DFT results

| Compound | Symmetry | System | Functional | Remark | Calculated max. energy gap near EF [eV] | Calculated energy separation between the highest filled and lowest empty states [eV] | net magnetic moment of the simulation cell (spin only) [μB] |
|---|---|---|---|---|---|---|---|
| TeAs2 | P-3m1 | neutral As monovacancy (site 1 of 3), 63-atom cell | r2SCAN0 | doubtful | 0.642 | 0.642 | 1 |